Computed values

1. scandium hafnium ruthenium silicide Sc2HfRu3Si3 [Amm2]: DFT-r2SCAN N(E) within ~0.2 eV of E_F 0.345 states/eV per atom
2. Ta2Cu2Si2AsP [P4mm], lattice fixed to that of Zr2Cu2Si2AsP: DFT-PBEsol N(E) within ~0.2 eV of E_F 0.411 states/eV per atom